First-principles data

Q: What does DFT-PBEsol give for cubic FeTi2O4 (Fd-3m)?
A: The magnetization M is 0.37 μB/atom.

Task: estimate the vdW-DF2 result for trigonal ordered MnS0.5Se0.5 (P3m1) (remark: not the ground state).
Answer: magnetization M 2.46 μB/atom

Q: What does DFT-PBE give for the (0001) surface of hcp Co (P63/mmc) (12.1 Å film)?
A: The magnetization M is 1.68 μB/atom.

Task: estimate the PBE+D2 result for monoclinic Mn2PAsS6 (Cm).
Answer: magnetization M 0.80 μB/atom

Q: What does vdW-DF2 give for an orthorhombic BaSrCuO3(100) slab (Pmmn) (3.7 Å film) (remark: doubtful)?
A: The magnetization M is 0.00 μB/atom.

Task: estimate the DFT-PBEsol result for FeCo2NiB2 (Cm).
Answer: magnetization M 0.60 μB/atom

Task: estimate the DFT-PBEsol result for a (111) film of Ni3Fe (about 8 Å thick, with Pt for the outermost Ni).
Answer: magnetization M 1.08 μB/atom

Task: estimate the DFT (LDA) result for a bcc iron(111) slab (8.9 Å film).
Answer: magnetization M 2.14 μB/atom